Computed values

La2RuC4 (Ibam)
functional: DFT-r2SCAN
imaginary part of the interband dielectric function at 3 eV: 12
imaginary part of the interband dielectric function at 5 eV: 7.0

Ba3AuBi3 (Imm2)
functional: r²SCAN+rVV10
imaginary part of the interband dielectric function at 3 eV: 10
imaginary part of the interband dielectric function at 5 eV: 6.2